First-principles data

When the CsCl-type RuAl(110) / 12.7 C atoms per nm² / CsCl-type RuAl(110) junction (listed from the bottom up, close-packed rows parallel) is calculated with LAK + Landauer transport (remark: the same calculation in r2SCAN missed its lab check on sharp joins of pure metals; an idealized interface; a lower structure may exist), the area-specific resistance is 2.85 fΩ m², the average electron reflection coefficient is 79.4 % and the Landauer conductance per unit area is 0.2788 ×10¹⁵ S/m². We ran r²SCAN + Landauer transport on the Σ3 (33-1)/(1 1 13) [1-10] asymmetric tilt grain boundary in aluminum, fcc phase (remark: this method missed its lab check; a lower structure may exist) and found that its area-specific resistance is 0.237 fΩ m², its average electron reflection coefficient, incident from the (33-1) grain is 22.9 %, its average electron reflection coefficient, incident from the (1 1 13) grain is 27.3 % and its Landauer conductance per unit area is 1.061 ×10¹⁵ S/m².